When ordered MgSe0.5Te0.5 (space group R3m, No. 160) is calculated with HSEsol, the theoretical energy gap is 2.48 eV.

We ran rSCAN on Al2GaBN4 (space group I-4, No. 82) and found that its theoretical energy gap is 3.72 eV.

When MgSiO3 (space group R3c) (at 4.5 GPa) is calculated with DFT-HSE06, the theoretical energy gap is 7.81 eV. In experiments on MgSiO3 (enstatite, Pbca) at ambient pressure, the band gap is 8.8 eV (300 K, normal-incidence specular reflectance).

We ran DFT-PBEsol on Ga2InSbN4 (space group R3m, No. 160) and found that its theoretical energy gap is 0.00 eV.